{"compound": "MoTiV2O8", "space_group": "Cm", "method": "DFT-PBEsol", "net magnetic moment μ [μ_B/atom]": 0.28}
{"compound": "In3AgSn", "space_group": "Cm", "method": "DFT-PBEsol", "near-Fermi-level density of states (DOS, window half-width ≈ 0.2 eV) [states/eV per atom]": 0.414}